Simulation summary

formula, symmetry, functional, remark, result
strontium calcium antimonide Sr2CaSb2, P-3m1, r2SCAN+rVV10, -, hole effective mass mh* in the (001) plane 1.1 m_0; c-axis hole effective mass 0.15 m_0
Mg2MoO4(SeO3), P2_1, r2SCAN, -, shear modulus of elasticity 28.2 GPa; modulus of elasticity in tension 71.9 GPa; Poisson's ratio 0.27; density ρ 3.66 g/cc; bulk modulus 46.5 GPa; universal anisotropic index 1.3
CaPt4P2, P42/mnm, r2SCAN, -, mean Bader basin volume V_Bader of Ca 12.1 Å3; mean Bader basin volume V_Bader of Pt 18.3 Å3; mean Bader basin volume V_Bader of P 13.9 Å3
manganese rhodium germanide MnRhGe, P6_3/mmc, r2SCAN, -, real part of the dielectric function at 633 nm -0.59; ε2 at 633 nm 15
NaOsH2Cl8, C2/m, r2SCAN+rVV10 shifted to the HSE06 gap, -, computed onset–gap separation (E_onset − E_gap) 0.31 eV; photon energy hν at the 10 per micron onset of direct absorption 2.40 eV; α at 589 nm (direct transitions only) 0.76 per μm; ideal solar cell efficiency for a 0.5 μm thick absorber with direct absorption only 16.4 %
TlNiSO4, P21/m, r2SCAN+U, -, atomic volume 15.8 Å³/atom
Ti-Ta-Nb-Rh compound TiTaNbRh, P4mm, r2SCAN, -, ħω_p 4.86 eV; square root of the mean-square Fermi velocity 4.94 ×10⁵ m/s; ρλ 11.4 ×10⁻¹⁶ Ω m²; lowest Drude plasma frequency 3.71 eV; maximum plasma energy ħω_p 5.34 eV; resistivity × MFP along the best axis 9.54 ×10⁻¹⁶ Ω m²
Li2EuGeSe3S, Cm, r2SCAN, -, density of states effective mass for electrons 0.48 m_0; effective density of states in the conduction band at 300 K 8.4e+18 cm^-3; energy distance to the next-lowest conduction band with the same spin orientation 1.10 eV; mh* (DOS) 37 m_0; Nv at 300 K 5.5e+21 cm^-3; energy offset ΔE to the next same-spin valence band 0.00 eV
C12H10O4S2, P-1, r2SCAN+rVV10 shifted to the HSE06 gap, -, computed onset–gap separation (E_onset − E_gap) 0.04 eV; photon energy hν at the 10 per micron onset of direct absorption 2.86 eV; α at 589 nm (direct transitions only) 0.00 per μm; ideal solar cell efficiency for a 0.5 μm thick absorber with direct absorption only 6.1 %
thallium calcium neptunium sulfide Tl2CaNpS4, P2/m, r2SCAN+rVV10, -, CBM effective mass 4.00 m_0
V-Fe-Pt compound VFePt2, P4/mmm, r2SCAN, "metallic, and in good metals electrons carry most of the heat", "K/G 1.77; longitudinal wave velocity 5.06 km s⁻¹; transverse sound velocity 2.87 km s⁻¹; Debye-averaged speed of sound 3.19 km s⁻¹; characteristic Debye temperature Θ 393 K; κL,min 1.0 W/m·K"
nickel aluminum germanide Ni5Al3Ge2, Cmcm, r2SCAN, -, ρ × λ (worst axis) 28.4 ×10⁻¹⁶ Ω m²